First-principles data

MS1 run on AsGaO2S (space group #99) finished: mean electron effective mass = 0.26 electron masses
DFT (LDA) run on GeClBr (space group #12), at 2 GPa finished: mean electron effective mass = 0.40 electron masses
DFT (r2SCAN) run on Cd4ZnS4Se (space group R3m) finished: mean electron effective mass = 0.15 electron masses
hybrid DFT (HSE06) run on AgSbF4 (space group P4/mmm) finished: mean electron effective mass = 0.51 electron masses
hybrid DFT (HSE06) run on Mg6GeO8 (space group #225), +1.6% biaxial strain parallel to (001), zero out-of-plane strain finished: mean electron effective mass = 0.36 electron masses
SCAN run on MoW2Se6 (space group #187), +1.5% biaxial strain parallel to (0001), zero out-of-plane strain finished: mean electron effective mass = 0.68 electron masses
DFT (PBEsol) run on Sn3HfS7Se (space group #160), -2.4% biaxial strain parallel to (0001), zero out-of-plane strain finished: mean electron effective mass = 0.38 electron masses
rSCAN run on TaBiSr2O6 (space group #38), lattice parameters set to Ba2BiTaO6 values finished: mean electron effective mass = 1.10 electron masses
rVV10 run on C9H11ClN2O (space group #2), at 1 GPa (remark: doubtful) finished: mean electron effective mass = 4.91 electron masses
DFT (r2SCAN) run on MgSnSSe, nanosheet finished: mean electron effective mass = 0.22 electron masses
hybrid DFT (HSE06) run on AgCaTeF (space group #129), under uniaxial strain of +0.5% in the [001] direction finished: mean electron effective mass = 0.24 electron masses
DFT (PBEsol) run on AlGa2B2N5 (space group #160) finished: mean electron effective mass = 0.42 electron masses
r²SCAN+D3(BJ) run on C22H12N2O2S (space group P-1), at 1.5 GPa (remark: doubtful) finished: mean electron effective mass = 3.86 electron masses
DFT (LDA) run on Pb3STeSe (space group #12), (100) biaxial strain, ε = -1.2% finished: mean electron effective mass = 0.12 electron masses
mBJ run on Sr2AsI (space group R-3m) finished: mean electron effective mass = 0.50 electron masses
rSCAN run on PtZrS4 (space group #10), under uniaxial strain of -0.5% in the [001] direction finished: mean electron effective mass = 0.45 electron masses
DFT (r2SCAN) run on M'-LuTaO4 (space group P2/c), -1% biaxial strain in the (100) plane finished: mean electron effective mass = 1.94 electron masses
WC run on ordered Mg0.375Cd0.25Zn0.375O (space group #8), at 6 GPa finished: mean electron effective mass = 0.21 electron masses
MS2 run on Cu2MgSiSSe3 (space group #8), (001) biaxial strain, ε = -1.6% finished: mean electron effective mass = 0.18 electron masses
HSE06+D3(BJ) run on C18H16N2O4 (space group P-1), at 1.5 GPa (remark: doubtful) finished: mean electron effective mass = 2.63 electron masses
PBEsol+D3(BJ) run on 2H-GaCuO2 finished: mean electron effective mass = 0.46 electron masses
hybrid DFT (HSE06) run on ZnPbMgSe3 (space group #186), at 6 GPa finished: mean electron effective mass = 0.53 electron masses
DFT (PBEsol) run on Lu6TeO12 (space group #148) finished: mean electron effective mass = 0.63 electron masses
mBJ run on CH4N2O (space group #62) finished: mean electron effective mass = 5.60 electron masses